r2SCAN meta-GGA run on a-InGaZnO4 at a low density of 5.24 g/cm³, O atom (bonded to 2 Ga and 1 Zn; 2.99 Å from the defect) at interstitial H (charge +1; as a hydroxyl; nearest metals In at 2.4 Å, In at 2.6 Å, Ga at 2.9 Å, Ga at 3.0 Å and Zn at 3.2 Å) (remark: such values missed their lab check; a learned potential made the glass) finished: ¹⁷O C_Q = 5.35 MHz, η (EFG) = 0.62
HSE06 on r2SCAN geometries run on a-InGaZnO (In:Ga:Zn = 2:3:1), O atom (bonded to 1 In and 2 Ga; 2.71 Å from the defect) at an O vacancy holding one H (charge +1; as H on metal; the missing O was bonded to 2 In and 1 Ga; nearest metals Ga at 1.7 Å, In at 2.1 Å, In at 3.3 Å, In at 3.5 Å and Ga at 3.6 Å) (remark: such values missed their lab check; a learned potential made the glass) finished: ¹⁷O C_Q = 5.54 MHz
LAK on r2SCAN geometries run on a-InGaZnO (In:Ga:Zn = 1:3:2), O atom (bonded to 1 Ga and 2 Zn; 2.63 Å from the defect) at interstitial H (charge -1; as H on metal; nearest metals Zn at 1.7 Å, Zn at 1.7 Å, Ga at 2.8 Å, Ga at 3.0 Å and Ga at 3.4 Å) (remark: such values missed their lab check; a learned potential made the glass; usually not the lowest form at this charge; the sign means little, as η is near 1) finished: ¹⁷O C_Q = -4.04 MHz
HSE06 on r2SCAN geometries run on amorphous Ga-Zn-O with Ga:Zn = 1:1, O atom (neighbours Ga at 1.90 Å (which has 3 O), Ga at 1.90 Å (5 O), Ga at 1.91 Å (4 O); H at 2.21 Å; 1.67 Å from the defect) at an O vacancy holding one H (charge -1; as H on metal; the missing O was bonded to 3 Ga; nearest metals Ga at 1.8 Å, Ga at 1.9 Å, Ga at 2.3 Å, Zn at 3.1 Å and Zn at 3.2 Å) (remark: such values missed their lab check; a learned potential made the glass; metals trap two of the electrons, and in HSE06 such forms are almost never as stable as charge +1) finished: ¹⁷O C_Q = 4.67 MHz, η (EFG) = 0.79
r2SCAN meta-GGA run on a-InGaZnO (In:Ga:Zn = 4:1:1), O atom (bonded to 2 In and 1 Ga; 3.56 Å from the defect) at an O vacancy holding one H (charge +1; as H on metal; the missing O was bonded to 2 In and 1 Ga; nearest metals In at 2.0 Å, In at 2.2 Å, Ga at 2.9 Å, In at 3.3 Å and In at 3.9 Å) (remark: such values missed their lab check; a learned potential made the glass; includes a lasting rearrangement of the glass) finished: ¹⁷O C_Q = 4.73 MHz, η (EFG) = 0.81
r2SCAN meta-GGA run on amorphous In-Ga-O with In:Ga = 3:1, O atom (bonded to 4 In; to 3 In without the defect; 3.26 Å from the defect) at an O vacancy holding one H (charge -1; as H on metal; the missing O was bonded to 3 In and 1 Ga; nearest metals Ga at 1.3 Å, In at 1.7 Å, In at 2.6 Å, In at 2.6 Å and In at 3.7 Å) (remark: such values missed their lab check; a learned potential made the glass; metals trap two of the electrons, and in HSE06 such forms are almost never as stable as charge +1) finished: ¹⁷O C_Q = -2.92 MHz, η (EFG) = 0.51
r2SCAN meta-GGA run on a-InGaZnO (In:Ga:Zn = 3:1:2), O atom (bonded to 2 In and 1 Zn at 2.02 to 2.18 Å), defect-free quenched configuration #4 (remark: such values missed their lab check; a learned potential made the glass) finished: ¹⁷O C_Q = 4.85 MHz, η (EFG) = 0.22
LAK on r2SCAN geometries run on amorphous-phase Ga2O3, O atom (bonded to 3 Ga; 2.76 Å from the defect) at an O vacancy holding one H (charge +1; as H on metal; the missing O was bonded to 3 Ga; nearest metals Ga at 1.7 Å, Ga at 2.0 Å, Ga at 2.0 Å, Ga at 2.9 Å and Ga at 3.1 Å) (remark: such values missed their lab check; a learned potential made the glass) finished: ¹⁷O C_Q = 3.35 MHz
LAK on r2SCAN geometries run on amorphous In-Ga-O with In:Ga = 1:5, O atom (bonded to 1 In and 2 Ga; 2.95 Å from the defect) at interstitial H (charge -1; as a hydroxyl; nearest metals Ga at 2.5 Å, Ga at 2.5 Å, Ga at 2.7 Å, Ga at 3.0 Å and Ga at 3.1 Å) (remark: such values missed their lab check; a learned potential made the glass; metals trap two of the electrons, and in HSE06 such forms are almost never as stable as charge +1; includes a lasting rearrangement of the glass) finished: ¹⁷O C_Q = 4.60 MHz
r2SCAN meta-GGA run on amorphous In-Ga-O with In:Ga = 1:1, O atom (bonded to 3 In and 1 Ga; 2.66 Å from the defect) at interstitial H (charge +1; as a hydroxyl; nearest metals Ga at 2.4 Å, In at 2.7 Å, Ga at 2.8 Å, In at 2.9 Å and In at 3.1 Å) (remark: such values missed their lab check; a learned potential made the glass; includes a lasting rearrangement of the glass) finished: ¹⁷O C_Q = 1.62 MHz, η (EFG) = 0.40
r2SCAN with semicore states run on a-InGaZnO (In:Ga:Zn = 4:2:3), O atom (bonded to 2 In and 1 Ga at 1.83 to 2.14 Å), defect-free quenched configuration #2 (remark: such values missed their lab check; a learned potential made the glass) finished: ¹⁷O C_Q = 6.29 MHz
r2SCAN with semicore states run on amorphous In-Zn-O with In:Zn = 1:5, O atom (bonded to 1 In and 3 Zn at 1.94 to 2.12 Å), defect-free quenched configuration #2 (remark: such values missed their lab check; a learned potential made the glass) finished: ¹⁷O C_Q = 1.91 MHz